Calculated properties

[HSE06+D3] LuOBr, freestanding sheet, bilayer, 0° twist, Br atop O: a-axis length = 3.756 angstrom, average nearest-neighbor distance = 2.451 angstrom, distance between the outermost atomic planes = 16.56 angstrom, interlayer separation d (center to center) = 9.967 angstrom
[rVV10] MgZrCo2Ni2 (space group Imm2), 1 + 1 superlattice: net magnetization = 0.27 μ_B/atom